DFT results

At the r²SCAN level, SbAsO4 [Pnma] shows a calculated minimum vertical gap between the valence and conduction bands of 3.99 eV and a calculated Eg^SOC of 3.78 eV.